DFT (r2SCAN) gives Cu4MnNiGe2S8 in Amm2 (remark: doubtful: it includes the strain energy of another functional's geometry) a ΔE_mix vs. I-42m Cu2MnGeS4 and I-42m Cu2NiGeS4 of -0.417 meV/atom.